MnFePt6Ni [No. 42] / HSEsol / density of states within about 0.4 eV of the Fermi level: 0.336 states/eV per atom / spin polarisation near the Fermi level: -12.03 % / largest spin moment on one atom: 4.140 μB
SrLa4Mg [No. 123] / r2SCAN+SOC / density of states within about 0.4 eV of the Fermi level: 1.302 states/eV per atom
Hf2N [No. 58] / DFT-PBEsol / density of states within about 0.4 eV of the Fermi level: 0.465 states/eV per atom
Sr2Rh [No. 225], (311) slab, 10.9 Å thick layer / DFT-r2SCAN / mean distance to the nearest neighbour: 2.923 Å / distance between the film's outermost nuclei: 9.848 Å / shortest distance between two atoms: 2.819 Å